amorphous SiO2 with 4.1 F/nm², ligand transfer F* + SiCl4 → Cl* + SiFCl3, which hands Cl to a top Si atom (originally bonded to 3 O and 1 F), lateral cell area of 1.45 nm² by HSE06-D3(BJ)//r2SCAN+rVV10 (remark: not checked against measurements; one patch of a glass that a learned potential made) -> pre-reaction adsorption energy, negative for a bound state -0.66 eV, net reaction energy including product desorption, relative to the separated reactants 0.03 eV, final-state energy before desorption, relative to the separated reactants -0.17 eV, energy to desorb the gaseous product 0.20 eV
H/Si(111) at a coverage of one H on every top-layer Si atom, etch step (*Si)GeH2Cl + HF(g) → *SiH + GeH2ClF(g) (HF breaking the last Ge-Si back bond), periodic slab with a lateral area of 1.15 nm² by rev-vdW-DF2//r2SCAN+rVV10 (remark: not checked against measurements) -> pre-reaction adsorption energy (negative = favorable) -0.30 eV, energy of the separated products relative to the separated reactants 0.02 eV, adsorbed product complex energy with respect to the isolated reactants -0.16 eV, E_des of the gaseous product 0.17 eV